Computed values

Ta15VW16O87Se (space group R3m, rhombohedral) by r2SCAN+rVV10 -> enthalpy of formation -2.60 eV/atom
FeNi2 (space group Pmma, orthorhombic) by r²SCAN -> incompressibility 206 GPa